Within r²SCAN+rVV10, melt-quenched amorphous SnO2-In2O3-Al2O3 (molar ratio 78.8:13.3:7.9) (remark: a learned potential made the glass) is found to have a density of 6.315 g/cm³, a Young's modulus of 127 GPa, a mean coordination of the cations of 5.73, a mean bond length of 2.062 Å and a formation energy of -1.92 eV/atom.

Within r²SCAN+rVV10, amorphous Hf60Zr40 oxide (remark: a learned potential made the glass) is found to have a density of 7.934 g/cm³, a Young's modulus of 154 GPa, a mean coordination of the cations of 6.51, a mean bond length of 2.119 Å and a formation energy of -3.70 eV/atom.

melt-quenched amorphous Al2O3-HfO2-TiO2 (molar ratio 48.1:28.1:23.7) was studied in r²SCAN+rVV10 (remark: a learned potential made the glass), where its density equals 4.811 g/cm³, its Young's modulus equals 149 GPa, its mean coordination of the cations equals 5.10, its mean bond length equals 1.907 Å and its formation energy equals -3.34 eV/atom.

melt-quenched amorphous ZrO2-SrO-SiO2 (molar ratio 52:33:15) was studied in r²SCAN+rVV10 (remark: a learned potential made the glass), where its density equals 4.545 g/cm³, its Young's modulus equals 85.6 GPa, its mean coordination of the cations equals 5.96, its mean bond length equals 2.238 Å and its formation energy equals -3.47 eV/atom.

melt-quenched amorphous HfO2-GeO2-Nb2O5-SiO2 (molar ratio 54.3:29.3:8.7:7.6) was studied in r²SCAN+rVV10 (remark: a learned potential made the glass), where its density equals 6.486 g/cm³, its Young's modulus equals 91.8 GPa, its mean coordination of the cations equals 5.48, its mean bond length equals 1.987 Å and its formation energy equals -2.97 eV/atom.

melt-quenched amorphous ZnO-In2O3-SiO2 (molar ratio 63.4:24.2:12.4) was studied in r²SCAN+rVV10 (remark: a learned potential made the glass), where its density equals 5.898 g/cm³, its Young's modulus equals 103 GPa, its mean coordination of the cations equals 4.78, its mean bond length equals 2.039 Å and its formation energy equals -1.83 eV/atom.

melt-quenched amorphous Al2O3-SiO2 (molar ratio 49.3:50.7) was studied in a learned potential, where its density equals 2.665 g/cm³, its number density equals 79.24 atoms/nm³ and its mean coordination of the cations equals 4.26.

amorphous Si79Ge21 oxide was studied in r²SCAN+rVV10 (remark: a learned potential made the glass), where its density equals 2.509 g/cm³, its Young's modulus equals 59.2 GPa, its mean coordination of the cations equals 4.01, its mean bond length equals 1.647 Å and its formation energy equals -2.70 eV/atom.